- InGaZnO₄ (amorphous, low density, 4.75 g/cm³), O atom (neighbours Ga at 1.81 Å (which has 3 O), Zn at 1.91 Å (4 O), In at 2.08 Å (5 O); 3.01 Å from the defect) at an O vacancy (charge +1; the missing O was bonded to 1 In and 2 Ga; nearest metals In at 1.8 Å, Ga at 1.8 Å, Ga at 2.8 Å, Ga at 3.2 Å and Zn at 3.6 Å): LAK on r2SCAN geometries (remark: not checked against measurements; a learned potential made the glass; this form is never the stable one in HSE06) ¹⁷O Fermi contact term -41.2 MHz, smallest-magnitude principal value of the ¹⁷O hyperfine tensor -31.1 MHz, principal value of A(¹⁷O) with the second-largest magnitude -31.5 MHz, largest-magnitude principal component of the oxygen-17 hyperfine interaction -61.2 MHz